{"compound": "NbSi2", "space_group": "P6222", "system": "Zr on Si's site", "method": "r2SCAN meta-GGA", "q_Bader(Zr) [e]": 1.24, "Zr magnetic moment [μ_B]": 0, "V_rel [Å³]": 12.1, "shortest Zr-Si interatomic distance [angstrom]": 2.70, "shortest Zr-Nb interatomic distance [angstrom]": 2.75}